Computed values

| Formula | Space group | Case | Theory | ΔE_S* (HSE06) [eV] |
|---|---|---|---|---|
| Zn₄NiZr (101̄1) | R3m | slab: large | the study of adsorption in HSE06 (starting from r²SCAN's structures) | -2.04 |